Within r²SCAN, Rb₅Mn₂O₈(O₂)₂ in C2/m, No. 12 is found to have an E_form of -1.47 eV per atom. Within HSE06, La3Lu2Al3O12 in Ia-3d is found to have a calculated electronic band gap of 5.07 eV. SrCu₃O₄ in Cmmm, No. 65 was studied in HSE06, where its magnetic moment equals 0.00 μB/atom. Within HSE06, ordered MgIn₀.₂Ga₁.₂Al₀.₆Te₄ in C2, No. 5 is found to have a calculated E_g (direct) of 2.40 eV and a calculated band gap including spin-orbit coupling of 1.97 eV. IrAsTe in P213 was studied in r2SCAN+rVV10, where its rigidity modulus equals 104 GPa and its modulus of elasticity in tension equals 257 GPa. The (001) face of copper aluminate in Imma, No. 74 was studied in r2SCAN+U, where its surface energy γ equals 1.28 J/m^2. Within the Bethe-Salpeter equation (on r2SCAN's bands, from HSE06's gap), Zn2(NH2)F3 in P21/m (gap: HSE06) is found to have an excitation energy of the lowest bright exciton (using the HSE06 band gap) of 4.06 eV. The (110) face of VGaAl₂ in I-4m2, No. 119 was studied in r2SCAN+rVV10, where its surface energy γ equals 2.00 J/m^2. Within r2SCAN+rVV10, Na₂MgSiTe₄ in I-4, No. 82 is found to have a calculated electronic band gap of 1.84 eV. Within r2SCAN+rVV10, Ti₅Ru₈Sn₃ in Pm-3m, No. 221 is found to have a magnetic moment of 0.00 μB/atom. The (110) face of WReAl₂Ge₂ in P4mm, No. 99 was studied in LDA, where its surface energy γ equals 2.22 J/m^2. SrCa2(O2)3 in C2/c was studied in G0W0@r2SCAN, before the exciton, where its calculated QP gap E_g (G₀W₀, no e–h interaction) equals 6.28 eV. Within r²SCAN, a neutral O vacancy in Y2IrO6 in P21/c (O-rich) is found to have a ΔE_f of 2.50 eV. TbCrSi in P4/nmm, No. 129 was studied in GGA-PBEsol, where its density equals 7.34 g/cm³, its formation energy with respect to competing phases equals 152 meV per atom and its electronic density of states at the Fermi level N(E_F) equals 0.83 per eV per atom. The (2-10) face of Na₂₃AuSi₁₂O₃₆ in P1, No. 1 was studied in r²SCAN, where its surface energy γ equals 0.45 J/m^2. Within r²SCAN, hydrogen at an interstitial site (Hᵢ) in Ru₂Ir₃ZnAlSi₃ in C2/m, No. 12 is found to have a change in total magnetization of the cell upon insertion of one H atom of 0.00 Bohr magnetons.